Simulation summary

crystal; space group; functional; result
AuLaNi; P21/c; r2SCAN meta-GGA; "imaginary part of the dielectric constant due to interband transitions at 0.5 eV 69; imaginary part of the dielectric constant due to interband transitions at 0.75 eV 39; imaginary part of the dielectric constant due to interband transitions at 1 eV 29; imaginary part of the dielectric constant due to interband transitions at 1.25 eV 28; imaginary part of the dielectric constant due to interband transitions at 1.5 eV 26; imaginary part of the dielectric constant due to interband transitions at 2 eV 21"
NbFe2Ir; P4/mmm; r2SCAN meta-GGA; "imaginary part of the dielectric constant due to interband transitions at 0.5 eV 58; imaginary part of the dielectric constant due to interband transitions at 0.75 eV 43; imaginary part of the dielectric constant due to interband transitions at 1 eV 38; imaginary part of the dielectric constant due to interband transitions at 1.25 eV 39; imaginary part of the dielectric constant due to interband transitions at 1.5 eV 38; imaginary part of the dielectric constant due to interband transitions at 2 eV 33"
AuBPt3; R-3m; r2SCAN meta-GGA; "imaginary part of the dielectric constant due to interband transitions at 3 eV 12; imaginary part of the dielectric constant due to interband transitions at 5 eV 7.3"
Cu3Te2; P21/m; r2SCAN meta-GGA; "imaginary part of the dielectric constant due to interband transitions at 0.5 eV 37; imaginary part of the dielectric constant due to interband transitions at 0.75 eV 22; imaginary part of the dielectric constant due to interband transitions at 1 eV 13; imaginary part of the dielectric constant due to interband transitions at 1.25 eV 7.0; imaginary part of the dielectric constant due to interband transitions at 1.5 eV 4.4; imaginary part of the dielectric constant due to interband transitions at 2 eV 4.9"